DFT results

Within rev-vdW-DF2, adsorbed SiH$_{2}$I$_{2}$ on the mixed Ru/Si-terminated (110) surface of CsCl-type RuSi with a precoverage of 14.4 Si atoms per nm² (simulation cell of 0.97 nm² in the surface plane) is found to have an I–Si bond length in the adsorbate of 2.46 Å and a Si–H bond length in the adsorbate of 1.49 Å.